Simulation summary

crystal	symmetry	case	functional	mean atomic volume [A^3/atom]
cubic Cr$_{6}$Fe$_{16}$Si$_{7}$	Fm$\bar{3}$m	-	DFT-PBE	11.7
trigonal Au$_{3}$Bi$_{3}$In$_{2}$Sn	P3m1	-	DFT (LDA)	25.5
orthorhombic In$_{2}$GaSb$_{2}$As	Imm2	-	DFT-PBEsol	30.3
tetragonal PbBiSbTe$_{4}$	I$\bar{4}$m2	at 4 GPa	vdW-DF-C09	32.5
orthorhombic SnGe$_{7}$	Pmm2	-	GFN1-xTB (tight binding)	25.2
monoclinic CrPtTe$_{4}$	P2/m	-	rev-vdW-DF2	25.5
rhombohedral Pd$_{4}$Al$_{3}$Si	R3	-	PET-MAD-S 1.6 (machine-learned potential)	14.2
rhombohedral ZnCdSn$_{2}$O$_{6}$	R3	at 10 GPa	DFT-PBEsol	11.5